compound  space group  system  theory  result  measured
HfMo8Ga  R-3m, no. 166  wavelength: 633, thickness: 10  r2SCAN  C* 1; total solar absorptance of a smooth, flat surface 36 %; visible light transmittance of a 10 nm thick film 13 %; width of the hyperbolic energy window 0.00 eV  -
hafnium titanate  P2/c, no. 13  -  r2SCAN  density ρ 7.26 g/cm³; formation energy ΔE_cp relative to the most competing phases 19 meV atom⁻¹; cohesive energy E_c 7.28 eV atom⁻¹  HfTiO4 (Pbcn): density 7.21 g/cm³
cubic MoC  Fm-3m  -  r2SCAN  enthalpy of formation 0.16 eV atom⁻¹  MoC (phase not stated): formation enthalpy -2 kcal/mol (298 K)
KMgHF2  P4/mmm, no. 123  -  r2SCAN+rVV10  average volume per atom 12.5 Å^3/atom  -